DFT results

formula	space group	case	method	remark	surface energy [J/m2]	observed
CdMnS₂	R3m, No. 160	(11-20) slab, 6.1 Å film	DFT (PBE)	not the ground state	0.42	-
CoNiGe2	Pmc21	(010) surface, 17.6 Å film	DFT (LDA)	doubtful: it includes the strain energy of another functional's geometry	2.23	-
ε-Fe	-	(10-10) slab, 8.5 Å film	revPBE	doubtful: it includes the strain energy of another functional's geometry	3.40	Fe (bcc, Im-3m): mean surface energy = 2.1 J/m²
ZnO	F-43m	(110) surface, 11.3 Å film	Tersoff (force field)	-	0.65	-
AgPS3	C2/m	(110) surface, 17.0 Å film	SevenNet-0 (machine-learned potential)	-	0.02	-
Ni₃S₂	R32, No. 155	(0001) slab, 9.3 Å film	PET-MAD-S 1.6 (machine-learned potential)	-	1.34	-
LaTiGe₂	Cmcm, No. 63	(001) slab, 4.1 Å film	DFT (LDA)	doubtful: it includes the strain energy of another functional's geometry	1.50	-
TiNbRu₂	P4/mmm, No. 123	(110) slab, 8.6 Å film	DFT (PBE)	doubtful: it includes the strain energy of another functional's geometry	2.18	-
Cd₂SiO₄	Pbam, No. 55	(010) slab, 14.6 Å film	DFT (r2SCAN)	-	1.48	-
CsK₃	P4/mmm, No. 123	(110) slab, 15.1 Å film	PBE+D3(BJ)	doubtful: it includes the strain energy of another functional's geometry	0.11	-
Ta₂WMo₂	Cm, No. 8	(010) slab, 4.5 Å film	EAM (force field)	-	2.18	-
HfMoO₅	Pmn2₁, No. 31	(100) slab, 3.8 Å film	DFT (PBEsol)	-	0.40	-
TiTaAl₆	C2/m, No. 12	(010) slab, 3.8 Å film	MACE-MPA-0 (machine-learned potential)	-	1.83	-
SnP₃	R-3m, No. 166	(10-11) slab, 5.4 Å film	PBE+D3	doubtful: it includes the strain energy of another functional's geometry	0.58	-
Sr₂Ca₂Bi₂O	Imm2, No. 44	(100) slab, 7.2 Å film	DFT (r2SCAN)	-	0.83	-
In2SbBi	R3m	(11-20) surface, 9.5 Å film	PET-MAD-S 1.6+D3(BJ) (machine-learned potential)	-	0.50	-
Hf₃Zr₃SiC₂N₃	Cm, No. 8	(010) slab, 10.0 Å film	DFT (PBEsol)	-	3.24	-
NiSi	Pmmn, No. 59	(001) slab, 18.7 Å film	DFT (PBEsol)	-	2.14	-
Mn₂Al₅	P4/mbm, No. 127	(100) slab, 13.2 Å film	PET-OMat-S (machine-learned potential)	-	1.59	-
Al	Fm-3m, No. 225	(001) slab, 4.0 Å film	SCAN	-	1.11	Al (fcc, Fm-3m): mean surface energy = 1.14 J/m²
PdSe2	Pa-3	(010) surface, 6.3 Å film	DFT (LDA)	-	0.42	-
Mg₂SSe	R3m, No. 160	(11-20) slab, 14.2 Å film	DFT (PBE)	doubtful: it includes the strain energy of another functional's geometry	0.53	-
Hf₃CN₂	C2/m, No. 12	(100) slab, 4.9 Å film	DFT (r2SCAN)	doubtful: it includes the strain energy of another functional's geometry	3.83	-
orthorhombic ZnAs	-	(001) slab, 11.5 Å film	DFT (PBE)	-	0.38	-